{"formula": "MgO", "sg": "Fm-3m", "case": "vacancy of O next to a vacancy of O, charge 0, atom: Mg with 4 O at 2.10 to 2.12 Å, 2.1 Å from the defect", "xc": "r2SCAN", "remark": "leaves out electrons in basins with no nucleus", "Bader charge of Mg (ground state) [e]": 1.58, "change in the Bader charge of Mg (from the perfect crystal) [e]": -0.09}
{"formula": "one adsorbed Mo atom on an Fe(110) substrate", "xc": "transition-state theory on RPBE", "remark": "the same calculation in r2SCAN+rVV10 missed its lab check on barriers; functionals disagree on its spin", "rate per path of hopping in the easiest direction (25 °C) [s⁻¹]": 3.6e+08, "rate per path of hopping in the easiest direction (100 °C) [s⁻¹]": 1.8e+09, "rate per path of hopping in the easiest direction (250 °C) [s⁻¹]": 1.1e+10, "rate per path of hopping in the easiest direction (400 °C) [s⁻¹]": 2.8e+10}
{"formula": "a-SiO2 with OH:Si = 1:6 (Si36O75H6 cell)", "case": "reaction Si-O + HF → Si-F + H-O of one molecule with one Si-O bond, at the bond with the lowest transition state found", "xc": "PBE0-D3(BJ) on r2SCAN+rVV10 geometries", "remark": "barely checked against measurements; the glass is a bond-switching model; probably about 0.2 eV too low, to judge by coupled cluster on molecules; the attacked bond doesn't fully break", "activation barrier (from the molecule's lowest state beside the bond) [eV]": 1.02}
{"formula": "a-SiO2 with 4.1 surface OH sites per nm²", "case": "etch step (*O)3SiF + H2O(g) + H2O(g) → (*O)2SiF(OH) + *OH + H2O(g) (H2O breaking the Si-O back bond, with a second H2O as the proton's relay), at the Si that starts bonded to F at 1.58, O at 1.60, O at 1.61 and O at 1.63 Å, whose 1.61 Å bond breaks, 1.45 nm² cell", "xc": "HSE06-D3(BJ)//r2SCAN+rVV10 with a ωB97M-V cluster correction", "remark": "not checked against measurements; one patch of a glass that a learned potential made; one site of one small amorphous model; the reference surface relaxed to a lower form; the surface is metastable, as it has a lower form", "co-adsorption energy of both molecules before reaction (negative if bound) [eV]": -1.13}
{"formula": "near-interface V_O at the 4H-SiC(11-20)/SiO2 interface", "case": "3.9 Å into the amorphous SiO2 from interface 1, at a site bonded to 2 Si", "xc": "TASK", "remark": "one site in one model; not converged with the cell's size; the same calculation in HSE06 missed its lab check", "effective correlation energy U (charge +1) [eV]": -2.02}
{"formula": "amorphous In-Ga oxide (In:Ga = 1:2)", "case": "O atom (bonded to 1 In and 2 Ga; 2.94 Å from the defect) at an O vacancy (charge +2; the missing O was bonded to 2 In and 2 Ga; nearest metals In at 2.1 Å, Ga at 2.4 Å, Ga at 2.5 Å, In at 2.5 Å and Ga at 3.6 Å)", "xc": "HSE06 on r2SCAN geometries", "remark": "such values missed their lab check; a learned potential made the glass", "quadrupole coupling C_Q of ¹⁷O [MHz]": 5.63}
{"formula": "Mg + La system (two neutral atoms in free space)", "case": "lowest electronic state found, head-on collision, by centre-of-mass energy", "xc": "scalar-relativistic CCSD(T)", "remark": "not checked against measurements; less sure, as one determinant describes the pair poorly", "distance of closest approach (at 1 eV) [Å]": 2.471}
{"formula": "the reaction Ru(cymene)* → Ru(cyclo[C(C(CH3)2)CHCHC(CH3)CHCH])* + H* on Ru(0001)", "case": "cymene: p-cymene", "xc": "harmonic transition-state theory on optB88-vdW//rev-vdW-DF2", "remark": "the same calculation in rev-vdW-DF2 missed its lab check on barriers", "log10 of the forward rate constant in s⁻¹ (200 °C)": 4.0, "log10 of the forward rate constant in s⁻¹ (300 °C)": 5.6, "log10 of the forward rate constant in s⁻¹ (400 °C)": 6.8, "log10 of the backward rate constant in s⁻¹ (300 °C, per site at unit coverages)": 2.9}
{"formula": "HZO", "sg": "P-1, no. 2", "case": "Mg_Zr, an ordered alloy", "xc": "r2SCAN with HSE06 band edges + a polaron self-interaction correction", "remark": "a charge may not be stable", "zero phonon line (electron capture at charge -1) [eV]": 4.05, "relaxation energy (electron capture at charge -1) [eV]": 1.22, "mean phonon energy (electron capture at charge -1) [meV]": 51, "lower bound on the Huang Rhys factor (electron capture at charge -1)": 23.8, "classical barrier to nonradiative capture (electron capture at charge -1) [eV]": 1.65, "emission width at 300 K (electron capture at charge -1) [eV]": 0.68}
{"formula": "intact O2 molecule in the interstitial space of amorphous In–Ga–Zn oxide (In/Ga/Zn = 10/1/1)", "case": "at a site beside a void where it rests at charge 0 as a triplet O2 molecule, with O bonded to In at 2.54 Å, and O bonded to Zn at 2.39 Å", "xc": "r2SCAN", "remark": "a learned potential made the glass; not checked against measurements, and a related check on crystals missed; one site in one model", "transition level below conduction band (0/-2) [eV]": 0.23, "transition level below conduction band (0/-1) [eV]": 0.49, "transition level below conduction band (-1/-2) [eV]": -0.04}
{"formula": "hydroxylated m-ZrO2(-111) with 4.5 bridging OH/nm²", "case": "gain peak (mostly the O-H stretch of OH bonded to two Zr; the higher in wavenumber of 2 such) in the infrared difference spectrum (after less before, reacting groups only, field normal to the surface, 20 cm-1 line width) of the step O-H* + HfCl4 → O-HfCl3* + HCl, 1.3 nm² cell", "xc": "r2SCAN+rVV10", "remark": "such values missed their lab check in r2SCAN+rVV10; the product may have lower forms", "harmonic wavenumber [cm-1]": 3762}
{"formula": "wurtzite aluminum nitride", "sg": "P6_3mc, no. 186", "case": "Ni_Al, net spin 3 μB at charge 0 and 2 μB at charge -1", "xc": "HSE06", "remark": "such energies were too low in their lab check", "vertical emission energy if radiative (electron capture at charge 0) [eV]": 2.70, "vertical photoionization energy (electron release from charge -1) [eV]": 4.04, "vertical emission energy if radiative (hole capture at charge -1) [eV]": 1.55, "vertical photoionization energy (hole release from charge 0) [eV]": 2.90}